r²SCAN predicts that V6TeSe (Pm-3) has a density of 7.689 g/cm³, a mean distance to the nearest neighbour of 2.436 Å, a lattice constant a of 4.800 Å, a mean distance from Te to its 12 nearest neighbours of 2.694 Å and a mean distance from Se to its 12 nearest neighbours of 2.673 Å. r²SCAN predicts that HfGe6C7 (Imm2) has a density of 6.619 g/cm³, a mean distance to the nearest neighbour of 1.989 Å, a lattice constant a of 3.272 Å, a lattice constant b of 23.20 Å, a lattice constant c of 4.617 Å and a mean distance from Ge to its 4 nearest neighbours of 1.991 Å. r2SCAN+rVV10 gives monoclinic GeBiSbTe4 (P2_1/m, #11) a density of 6.781 g/cm³, a mean distance to the nearest neighbour of 2.957 Å, a lattice constant a of 7.456 Å, a lattice constant b of 4.300 Å, a lattice constant c of 14.18 Å and a β of the conventional cell of 100.0 °. r²SCAN predicts that tetragonal V-W compound V5W4 (I4/mmm, #139) has a density of 12.65 g/cm³, a mean distance to the nearest neighbour of 2.641 Å, a lattice constant a of 9.193 Å, a lattice constant c of 3.075 Å and a mean distance from V to its 14 nearest neighbours of 2.829 Å. r²SCAN gives orthorhombic Ba-Sr-Mg-Ag compound BaSrMg2Ag2 (Fmm2, #42) a density of 4.504 g/cm³, a mean distance to the nearest neighbour of 3.085 Å, a mean distance from Ba to its 9 nearest neighbours of 3.630 Å and a mean distance from Sr to its 9 nearest neighbours of 3.553 Å. r2SCAN+rVV10 gives triclinic titanium vanadium manganese sulfide TiVMn2S8 (P-1, #2) a density of 3.515 g/cm³, a mean distance to the nearest neighbour of 2.354 Å, a lattice constant a of 6.544 Å, a lattice constant b of 6.581 Å, a lattice constant c of 6.691 Å and a mean distance from Ti to its 6 nearest neighbours of 2.408 Å. r²SCAN gives triclinic niobium vanadium oxide NbV3O10 (P1, #1) a density of 3.805 g/cm³, a mean distance to the nearest neighbour of 1.723 Å, a lattice constant a of 5.461 Å, a lattice constant b of 5.462 Å, a lattice constant c of 6.244 Å and a mean distance from Nb to its 6 nearest neighbours of 2.037 Å. r²SCAN gives Y2AlCoIr2 (C2/m) a density of 10.45 g/cm³, a mean distance to the nearest neighbour of 2.656 Å, a lattice constant a of 8.556 Å, a lattice constant b of 5.588 Å, a lattice constant c of 5.015 Å and a β of the conventional cell of 120.7 °. r2SCAN+D3(BJ) predicts that monoclinic Ta4C2Se3S (Pm, #6) has a density of 9.965 g/cm³, a mean distance to the nearest neighbour of 2.365 Å, a lattice constant a of 5.729 Å, a lattice constant b of 3.305 Å, a lattice constant c of 9.151 Å and a β of the conventional cell of 102.1 °. GGA-PBEsol gives W2Mo2RuRhCo10 (Imm2) a density of 12.10 g/cm³, a mean distance to the nearest neighbour of 2.489 Å, a lattice constant a of 5.135 Å, a lattice constant b of 8.174 Å, a lattice constant c of 8.850 Å and a mean distance from Rh to its 12 nearest neighbours of 2.551 Å. HSE predicts that monoclinic Ca4Mg2As2BiSb (Cm, #8) has a density of 4.022 g/cm³, a mean distance to the nearest neighbour of 2.831 Å, a lattice constant a of 16.61 Å, a lattice constant b of 4.433 Å, a lattice constant c of 7.734 Å and a β of the conventional cell of 90.26 °. GGA-PBEsol gives monoclinic AgAuSb2Te2 (Cm, #8) a density of 8.440 g/cm³, a mean distance to the nearest neighbour of 2.777 Å, a mean distance from Ag to its 7 nearest neighbours of 2.887 Å and a mean distance from Au to its 7 nearest neighbours of 2.877 Å.